Compound, Symmetry, Case, Method, Remark, Result
carbon, "Fd-3m, #227", "Hf_C, N↑ − N↓ equivalent to 1 μB at q = +1 and 0 μB at q = 0", HISS, such values missed their lab check, PL band width W(0 K) for electron capture by the +1 state 0.26 eV; FWHM at 0 K of the luminescence from hole capture by a centre of charge 0 0.27 eV
aqueous [Hg(C3H4N2)(OH)(H2O)2]⁺, -, "seesaw, singlet, ligand bound by 1 ring N, protonated at ring N; ligand, in any protonation state: imidazole", ωB97M-V/SMD//B3LYP-D4 with 12 explicit outer waters, -, net intrinsic atomic orbital charge of the outer-sphere water molecules 0.09 e
amorphous InGaZnO4 with an unpassivated surface, -, "etch step *In + *OH + HF(g) → *In-F + H2O(g) (HF turning OH into H2O, with its F going to In; once the site has reacted with 1 HF), in-plane supercell area: 1.16 nm2", RPBE//r2SCAN+rVV10, not checked against measurements; one patch of a glass that a learned potential made, "ΔE‡ relative to the adsorbed state 0.27 eV; transition-state energy relative to the separated reactants 0.10 eV; backward barrier from the adsorbed product state 0.19 eV; effective activation energy E_a,eff (largest uphill climb from any state to a later one, desorption included) 0.27 eV"
wurtzite aluminum nitride, -, "Hg_Al, N↑ − N↓ equivalent to 2 μB at q = +1 and 1 μB at q = 0", DFT (r2SCAN), such values missed their lab check, PL band width W(0 K) for electron capture by the +1 state 0.41 eV
a-InGaZnO (In:Ga:Zn = 2:1:1), -, "O atom (bonded to 1 In and 2 Ga at 1.82 to 2.13 Å), pristine, quenched model 1", LAK on r2SCAN geometries, such values missed their lab check; a learned potential made the glass, ¹⁷O QCC (C_Q) 3.31 MHz
surface dissociation step NCH2CH2N* + * → NCH2CHN* + H* on Al/Ni-terminated NiAl(110), -, -, r2SCAN+rVV10//rev-vdW-DF2, not checked against measurements, energy of reaction with all species adsorbed separately 0.26 eV
the gas-phase dissociative ionization e⁻ + InMePh → InPh⁺ + CH3 + 2 e⁻, -, -, r2SCAN-D4//ωB97X-D3(BJ), not checked against measurements, reaction threshold energy from thermochemistry at 0 K 8.18 eV
gaseous ZnEt(nBu), -, name: butyl(ethyl)zinc, ωB97M-V//ωB97X-D3(BJ), not checked against measurements, adiabatic IP 8.08 eV
wurtzite-phase Al0.67Sc0.33N(0001) layer between two aluminum (111) contacts held at the same potential, -, "8 cation planes thick, ordered alloy with zigzag chains of the rarer cation, fcc Al strained to fit the film, abrupt single-domain model, with 1/3 H added for each outermost cation at its top interface, polarized toward the top interface", r2SCAN+rVV10, the same calculation in HSE06 missed its lab check; an electrode reconstructed, electron injection barrier at the electrode from which the polarization points away 0.84 eV; n-type Schottky barrier with polarisation pointing towards the interface 0.91 eV; hole injection barrier at the electrode from which the polarization points away 2.44 eV; hole Schottky barrier height with polarization pointing toward the interface 2.37 eV
aqueous-phase Si–Ge bond scission by OH⁻ in the Si(OSiH3)2(GeH3)-GeH3 model cluster for SiGe under native oxide, -, "with 3 extra explicit water molecules and 1 M etchant, via an associative route", LC-ωPBE-D3(BJ)/SMD//B3LYP-D4, "this method missed its lab check; in ωB97M-V/SMD it lies below a neighboring minimum, so is no barrier from that side", G(TS2) − G(separated reactants) for the Si–Ge bond-breaking step at 25 °C 13.5 kJ mol⁻¹
isolated neutral Y–Tc atom pair, -, "lowest-energy state found, with respect to the isolated atoms", scalar-relativistic PBE0, not checked against measurements, pair potential V(r) at r = 0.3 Å 10140.9 eV; pair potential V(r) at r = 0.35 Å 6848.0 eV; pair potential V(r) at r = 0.4 Å 4876.4 eV; pair potential V(r) at r = 0.45 Å 3437.6 eV; pair potential V(r) at r = 0.5 Å 2460.4 eV; pair potential V(r) at r = 0.6 Å 1368.9 eV
"4-atom tin cluster on the (111) surface of silicon, each top Si atom capped by one H", -, unreacted adsorbed state, r2SCAN+rVV10, this method missed its lab check; rests on an intact structure that is metastable against reacting with the surface; the flat form isn't level, energy of the heaped or upright form less the flat-lying form 0.22 eV
gas-phase dissociation RhCp(CNMe)⁺ → RhCp⁺ + CNMe, -, CNMe: methyl isocyanide, ωB97M-V//ωB97X-D3(BJ), not checked against measurements, dissociation energy at 0 K 2.45 eV
SiBr4 on the Si-terminated (111) surface of C54-phase TiSi2, -, -, r2SCAN+rVV10//rev-vdW-DF2, the same calculation in rev-vdW-DF2 missed its lab check on binding energies, free energy of adsorption with harmonic vibrational contributions at 200 °C and 10 Pa 0.79 eV; free energy of adsorption with harmonic vibrational contributions at 300 °C and 10 Pa 1.04 eV; free energy of adsorption with harmonic vibrational contributions at 400 °C and 10 Pa 1.29 eV
bare W(110), -, "Cl atom (bonded to 3 W of the surface; one of 2 alike) of reacted TiCl4 (split into Cl2Ti (on W) and 2 × Cl (on W)), coverage 0.88 per nm²", r2SCAN+rVV10, other products may be lower, minimum Cl–W bond distance to the substrate 2.49 angstrom; maximum Cl–W bond distance to the substrate 2.61 angstrom; perpendicular height above the outermost heavy atom of the adsorbate-free substrate 1.9 angstrom
"dimer-reconstructed (100) face of Si0.5Ge0.5 with OH bound to each dimer's silicon atom and H to its germanium partner, alternating sides along the row", -, "etch step (*Ge)(*GeH)(*Si)Si(OH) + HF(g) + HF(g) → (*GeH)(*Si)SiF(OH) + *GeH + HF(g) (HF breaking the Si-Ge back bond, with a second HF as the proton's relay), silicon atom with starting bonds of 1.66 Å to oxygen, 2.36 Å to silicon and 2.39 and 2.47 Å to germanium, losing the 2.39 Å bond, 1.22 nm² simulation cell", r2SCAN+rVV10, one random arrangement of the alloy, TS imag. freq. (lower limit) 843 cm^-1
amorphous SiO2 surface with an OH density of 4.1 nm⁻², -, "isopropoxodimethylaluminium adsorbed on a full inhibitor layer of (dimethylamino)trimethylsilane (bound by SiMe3(NMe2) + H* → SiC3H9* + C2H7N; 2.8 per nm²), less one molecule per cell,, 1.45 nm² periodic slab model", transition-state theory on ωB97M-V//r2SCAN+rVV10, not checked against measurements; one patch of a glass that a learned potential made; the slab has a lower form; with estimated vibrations, Arrhenius activation energy for molecular desorption (250 °C) 1.13 eV; common logarithm of k_des in s⁻¹ for the molecularly adsorbed species leaving intact at 150 °C 6.6; common logarithm of k_des in s⁻¹ for the molecularly adsorbed species leaving intact at 250 °C 9.2; common logarithm of k_des in s⁻¹ for the molecularly adsorbed species leaving intact at 350 °C 10.9
the gas-phase dissociative ionization e⁻ + AlMe(OMe)2 → Al(OMe)2⁺ + CH3 + 2 e⁻, -, -, ωB97M-V//ωB97X-D3(BJ), not checked against measurements, reaction threshold energy from thermochemistry at 0 K 10.43 eV
single Ti atom adsorbed on Cu(111), -, unreacted adsorbed state, DFT (PBEsol), the same calculation in r2SCAN+rVV10 missed its lab check, adsorption energy relative to the isolated gas-phase atom (positive = exothermic) 3.84 eV
indium-doped SiGe (F-43m) with a dopant concentration of 8.7×10²⁰ atoms/cm³ (3.7% of the silicon replaced), -, "ordered alloy, neutral dopants in a periodic supercell, undoped r2SCAN lattice parameters, without SOC", HSE06 on r2SCAN geometries, not checked against measurements, free holes per dopant 1; calculated bandgap of the undoped material 1.100 eV
a-SiCN:H with 21 at.% H (modeled as Si46N32C26H28), -, "reaction Si-C + NH3 → Si-NH2 + H-C of one molecule with one Si-C bond, Si–C 1.91 Å, one bond taken as typical, target Si linked to 2 N and 2 C, outgoing C linked to 4 Si at 98°/118°/137° to the bond", PBE0-D3(BJ) on r2SCAN+rVV10 geometries, "barely checked against measurements; the glass is a bond-switching model; this glass's gap and easiest reactions may be those of defects; probably about 0.2 eV too low, to judge by coupled cluster on molecules", TS energy (relative to the isolated molecule and bare glass) 2.21 eV; activation energy relative to the molecule's lowest-energy state next to the bond 2.75 eV
gas-phase dissociative electron attachment e⁻ + ZnMe2(NCMe) → ZnMe(NCMe) + CH3⁻, -, NCMe: acetonitrile, PBE0-D3(BJ)//ωB97X-D3(BJ), not checked against measurements, reaction threshold energy from thermochemistry at 0 K 2.99 eV
Ta4N3, "I4/mmm, #139", "Cu_Ta, ordered alloy, lowest-energy inequivalent site, rich limits from the pure elements or spontaneous vacancy formation, competing phases ignored", DFT (r2SCAN), not checked against measurements, "Cu impurity formation energy in the Ta-rich limit, referenced to bulk Cu 1.25 eV; Cu impurity formation energy in the N-rich limit, referenced to bulk Cu 0.97 eV"
bare RuAl(110) surface, -, "surface Ru atom (bonded to 6 Al and 4 Ru, and to Si of the adsorbate; 0.1 Å above the adsorbate-free surface's top heavy atom; one of 2 alike) beside intact adsorbed SiH2, adsorbate coverage of 1.00 per nm²", RPBE ΔSCF on r2SCAN+rVV10 geometries, "its lab check passed, but had no case like this; its calibration, in a metal, may not carry over; at best metastable, as a reacted form is lower", Ru 3d5/2 core-level binding energy relative to E_F (calibrated against one experimental peak) 278.82 eV